First-principles data

Compound; System; Theory; Remark; ²H NMR quadrupolar coupling parameter C_Q [MHz]; ηQ
InGaZnO₄ in a low-density amorphous state at 5.24 g/cm³; "H atom (of a hydroxyl; nearest O at 0.975 and 1.92 Å; its O has Zn at 2.01 Å (which has 4 O), Zn at 2.06 Å (5 O), In at 2.45 Å (6 O)) at interstitial H (charge -1; as a hydroxyl; nearest metals Ga at 2.4 Å, Zn at 2.5 Å, Zn at 2.5 Å, In at 2.6 Å and In at 3.1 Å)"; DFT-r2SCAN; "such values missed their lab check, which had only other elements; a learned potential made the glass; metals trap two of the electrons, and in HSE06 such forms are almost never as stable as charge +1; includes a lasting rearrangement of the glass"; 0.258; 0.03